DFT results

monoclinic PdNi in No. 12, neutral vacant palladium site (VPd) (next to 10 Ni and 2 Pd), 24-atom cell by DFT-PBEsol → DOS within ~0.4 eV of EF 1.455 states/eV per atom, DOS spin polarization near EF -57.26 %, net spin magnetic moment per cell 12.23 μ_B, max. atomic spin moment ms 0.862 μ_B
Pt5S7Se3 in P3m1, Fe substituting for Pt (site 1 of 5), 20% Fe by DFT-PBE → DOS within ~0.4 eV of EF 0.313 states/eV per atom, DOS spin polarization near EF -45.54 %, net spin magnetic moment per cell 1.636 μ_B, max. atomic spin moment ms 1.811 μ_B
rock-salt tantalum carbide in No. 225 by DFT-PBEsol → DOS within ~0.4 eV of EF 0.307 states/eV per atom
VTiCN in R3m by DFT-r2SCAN → DOS within ~0.4 eV of EF 0.424 states/eV per atom
C15 MgZn₂ in No. 227, hafnium on the magnesium site (HfMg), 1 in 8 by DFT-PBEsol → DOS within ~0.4 eV of EF 0.307 states/eV per atom
tetragonal Sr₂Co₂O₅ in No. 123, neutral vacant strontium site (VSr), 36-atom cell by SCAN (remark: doubtful) → DOS within ~0.4 eV of EF 0.370 states/eV per atom, DOS spin polarization near EF -75.17 %
orthorhombic Ta₂WMoC₄ in No. 38, neutral vacant tantalum site (VTa) (site 1 of 2), 24-atom cell by revPBE → DOS within ~0.4 eV of EF 0.422 states/eV per atom
Mg3Sn in Pm-3m, neutral Sn-on-Mg antisite, 32-atom cell by LAK (remark: doubtful) → DOS within ~0.4 eV of EF 0.378 states/eV per atom
IrCu3Al8 in C222, Zn substituting for Al (next to 11 Al, 2 Cu and 2 Ir), 12.5% Zn by WC → DOS within ~0.4 eV of EF 0.385 states/eV per atom
rhombohedral ordered In₀.₅Ga₀.₅Te in No. 166, magnesium on the indium site (MgIn), 1 in 7 by DFT-r2SCAN → DOS within ~0.4 eV of EF 0.378 states/eV per atom
LaB6 in Pm-3m, neutral B vacancy, 28-atom cell by r²SCAN+rVV10 → DOS within ~0.4 eV of EF 0.162 states/eV per atom
Ga3Al2AsSb4 in Cm, neutral Sb-on-Ga antisite (site 3 of 3), 30-atom cell by DFT (LDA) → DOS within ~0.4 eV of EF 0.165 states/eV per atom
tetragonal Si₃C in No. 115, aluminum on the silicon site (AlSi) (next to 4 Si), 4.17% Al by DFT-r2SCAN → DOS within ~0.4 eV of EF 0.163 states/eV per atom
trigonal GeSi₃C₃Sn in No. 156, nitrogen on the carbon site (NC) (next to 4 Si), 16.7% N by DFT (LDA) → DOS within ~0.4 eV of EF 0.182 states/eV per atom
orthorhombic HfTi₃CN in No. 38, neutral vacant hafnium site (VHf), 24-atom cell by DFT-PBEsol → DOS within ~0.4 eV of EF 0.686 states/eV per atom
cubic Mo (molybdenum) in No. 229 by optB88-vdW → DOS within ~0.4 eV of EF 0.672 states/eV per atom
trigonal ordered Ta₀.₃₇₅Nb₀.₆₂₅N in No. 156 by DFT-r2SCAN → DOS within ~0.4 eV of EF 0.077 states/eV per atom
SrAg2Si2 in I4/mmm, neutral Si vacancy, 25-atom cell by DFT-r2SCAN → DOS within ~0.4 eV of EF 0.332 states/eV per atom
Mo3VS7Se in P3m1, Cr substituting for Mo (site 3 of 3), 11.1% Cr by DFT (LDA) → DOS within ~0.4 eV of EF 0.201 states/eV per atom, DOS spin polarization near EF -9.57 %, net spin magnetic moment per cell 1.767 μ_B, max. atomic spin moment ms 0.674 μ_B
monoclinic PdTiMoS₆ in No. 8, antimony on the sulfur site (SbS) (site 4 of 6), 1 in 18 by r²SCAN+D3(BJ) → DOS within ~0.4 eV of EF 0.266 states/eV per atom
orthorhombic MgB₂Si₂ in No. 58 by DFT (LDA) → DOS within ~0.4 eV of EF 0.276 states/eV per atom
trigonal Hf₂S₂SeTe in No. 156, lutetium on the hafnium site (LuHf) (6-fold site), 1 in 8 by DFT-r2SCAN → DOS within ~0.4 eV of EF 0.196 states/eV per atom
orthorhombic RuIrO₄ in No. 65, under -1.5% of biaxial strain in the (100) plane ({110} on the underlying tetragonal axes) by SCAN → DOS within ~0.4 eV of EF 0.444 states/eV per atom
ScZr in P3m1, neutral Zr vacancy (site 5 of 5), 40-atom cell by rSCAN → DOS within ~0.4 eV of EF 1.335 states/eV per atom
epsilon-ZrH2 in I4/mmm, neutral Zr vacancy, 24-atom cell by DFT-r2SCAN → DOS within ~0.4 eV of EF 0.236 states/eV per atom
rock-salt niobium carbide in No. 225, neutral vacant niobium site (VNb), 54-atom cell by DFT-r2SCAN → DOS within ~0.4 eV of EF 0.313 states/eV per atom
rhombohedral CdSnP₂ (cadmium tin phosphide) in No. 160, indium on the cadmium site (InCd), 1 in 7 by DFT-PBEsol (remark: doubtful: the average over energy may be far from the value at the Fermi level itself, and can even change the other way) → DOS within ~0.4 eV of EF 0.162 states/eV per atom
AlB2-type TiB2 in P6/mmm, neutral C interstitial, 24-atom cell by DFT-PBE → DOS within ~0.4 eV of EF 0.190 states/eV per atom
monoclinic SrGa₂Al₂ in No. 12, lanthanum on the strontium site (LaSr), 25% La by PW91 → DOS within ~0.4 eV of EF 0.302 states/eV per atom
ZrTa4C5 in R-3m, B substituting for C (site 3 of 3), 5% B by DFT-PBEsol → DOS within ~0.4 eV of EF 0.292 states/eV per atom
TiCoPd3Si10 in Cm, neutral Pd-on-Si antisite (site 9 of 10), 45-atom cell by DFT-PBE → DOS within ~0.4 eV of EF 0.389 states/eV per atom
1T-titanium disulfide in No. 164, scandium on the titanium site (ScTi), under +3% of biaxial strain in the (0001) plane, 11.1% Sc by PBE+D3(BJ) → DOS within ~0.4 eV of EF 0.170 states/eV per atom